Crystal  Symmetry  System  Method  Remark  Result
Si3Sb4  P63/m  -1.5% uniaxial strain along [1-100]  PBEsol  -  energy relative to the unstrained cell 0.845 meV/atom; uniaxial stress, positive in tension -0.559 GPa
SiCO$_{4}$  P6$_{3}$mc  -  HSE06@PBE  -  calculated smallest direct gap 7.548 eV
Co$_{2}$OS  P$\bar{6}$m2  pressure: 2.5 GPa  PET-OMat-S (machine-learned potential)  -  lowest optical phonon at the zone centre (negative if imaginary) 114.8 cm⁻¹
WReS$_{2}$Se$_{2}$  P$\bar{6}$m2  -  PBEsol  -  density of states within about 0.2 eV of the Fermi level 0.485 states/eV per atom
CsCl-type LiHg  Pm-3m  -  WC  -  density of states within about 0.2 eV of the Fermi level 0.313 states/eV per atom; mean Fermi velocity 11.63 10⁵ m/s
Ge$_{5}$Si$_{3}$C$_{2}$  R3m  (0001)-plane biaxial strain: +3%, cell clamped out of plane  PBEsol  -  mean distance to the nearest neighbour 2.189 Å; shortest distance from Si to its first shell of neighbours 2.214 Å; longest distance from Si to its first shell of neighbours 2.425 Å
SnSSe  -  atomically thin sheet  HSE06  -  calculated smallest direct gap 2.206 eV
GaAlP$_{2}$  P3m1  lattice parameters set to GaAlAs$_{2}$ values  PET-OMAD-S (machine-learned potential)  without LO-TO splitting  highest zone-center phonon 372 cm-1